C₁₁H₁₀BN₂F₃ (P1) was studied in r2SCAN+rVV10, where its shear modulus G equals 4 GPa and its Young's modulus (Y) equals 12 GPa.
D019 InTi₃ (P6₃/mmc) was studied in DFT (PBEsol), where its shear modulus G equals 47 GPa and its Young's modulus (Y) equals 124 GPa.
Within r2SCAN meta-GGA, hexagonal Ga₂S₃ is found to have a shear modulus G of 26.7 GPa and a Young's modulus (Y) of 64.7 GPa.
G-La₂O₇Si₂ was studied in r2SCAN meta-GGA, where its shear modulus G equals 41 GPa and its Young's modulus (Y) equals 107 GPa.